NaHS (P2₁/m), neutral vacant sodium site, 36-atom supercell; DFT-HSE06; theoretical maximum gap around the Fermi energy: 4.348 eV; theoretical energy gap between occupied and unoccupied states: 0.000 eV; total magnetization of the cell: 1 Bohr magnetons; maximum site-projected spin moment: 0.123 Bohr magnetons
LaMn₂Si₂ (I4/mmm), (101) facet, t_film = 11.1 Å; DFT-PBE (remark: doubtful: it includes the strain energy of another functional's geometry); γ_surf: 1.77 J/m²